A substitutional Ta impurity at the Ti site (Ta(Ti)) in orthorhombic TiSi₂O₆ (C222) (1 in every 4 substituted) was studied in GGA-PBEsol, where its net spin moment of the cell equals 1 μB and its largest spin moment on one atom equals 0.575 μB. Within GGA-PBE, a neutral Hf vacancy (V(Hf)) in monoclinic HfO₂ (P2₁/c) (24 atoms/cell) is found to have a net spin moment of the cell of 4 μB and a largest spin moment on one atom of 0.753 μB. Within r²SCAN, a neutral Bi vacancy in rhombohedral BiFeO3 (R3c) (30-atom cell) is found to have a net spin moment of the cell of 1 μB and a largest spin moment on one atom of 3.719 μB. Ge substituting for Ga in GaAl3O6 (R3) (1 in 4) was studied in DFT-LDA, where its net spin moment of the cell equals 0.927 μB and its largest spin moment on one atom equals 0.311 μB.